Ba4Nb2O9 (P-3m1) by DFT (PBE) → E_form -2.9 eV/atom
GaSc7N8 (Cmmm, no. 65) by DFT (PBE) (remark: doubtful: it includes the strain energy of another functional's geometry) → E_form -1.7 eV/atom
NaNiSe2 (C2/c) by DFT (PBE) (remark: doubtful: it includes the strain energy of another functional's geometry) → E_form -0.5 eV/atom
Nb2HfSnS8 (P3m1, no. 156) by r²SCAN+D3(BJ)-ATM → E_form -1.2 eV/atom
PtHfS2Se2 (P2/m, no. 10) by PET-OMat-S (machine-learned potential) (remark: doubtful: it includes the strain energy of another functional's geometry) → E_form -0.8 eV/atom
Cd4CuAs3 (P-6m2, no. 187) by DFT (PBEsol) → E_form 0.1 eV/atom
SnPSe3 (P21/c, no. 14) by vdW-DF2 → E_form -0.3 eV/atom
MoSSe (P-6m2, no. 187) by DFT-LDA (remark: doubtful: it includes the strain energy of another functional's geometry) → E_form -0.9 eV/atom
Pb2SbPO6 (Fm-3m, no. 225) by optB86b-vdW (remark: doubtful: it includes the strain energy of another functional's geometry) → E_form -1.5 eV/atom
TiZr2Hf2O10 (R-3m, no. 166) by SevenNet-l3i5 (machine-learned potential) → E_form -3.2 eV/atom
AuW (Pm-3m, no. 221) by DFT (PBEsol) → E_form 0.8 eV/atom
BaZn2CTe (P3m1) by PET-MAD-S 1.6 (machine-learned potential) → E_form -0.2 eV/atom